Calculated properties

According to HSE06, antiperovskite Sr<sub>3</sub>SnO (biaxial ε<sub>∥</sub> = +1.2%, (001) plane) has an energy relative to the unstrained structure of 2.704 meV/atom.
According to EAM (force field), the Zr-Au-Al compound ZrAuAl (space group F-43m, No. 216) (biaxial ε<sub>∥</sub> = +1%, (001) plane) has an energy relative to the unstrained structure of 0.040 meV/atom and a mean in-plane stress (negative in compression) of 0.069 GPa.
At the LDA level, 2H-molybdenum ditelluride (space group P6<sub>3</sub>/mmc, No. 194) ([1-100] axis strained by -1.5%, remaining dimensions unchanged) shows an energy relative to the unstrained structure of 2.506 meV/atom and a σ<sub>uniaxial</sub> (tensile > 0) of -2.216 GPa.
According to PET-OMat-S (machine-learned potential), the palladium boride Pd<sub>2</sub>B (space group Pnnm, No. 58) (uniaxial strain ∥ [001]: -1%) has an energy relative to the unstrained structure of 0.629 meV/atom and a σ<sub>uniaxial</sub> (tensile > 0) of -1.561 GPa.